[AM05] CaZn3In4N4 (I4mm) (remark: doubtful: it includes the strain energy of another functional's geometry): formation energy referenced to the P4/nmm phases of CaInN and ZnInN = 109.8 meV atom⁻¹